Crystal; Symmetry; Functional; Shear modulus [GPa]; Tensile modulus [GPa]; Poisson ratio (ν); Calculated density [g/cm3]; Bulk modulus under hydrostatic loading [GPa]; Universal anisotropy index A^U
W6Ni6C; Fd-3m, cubic; r2SCAN; 150; 387; 0.29; 15.3; 314; 0.03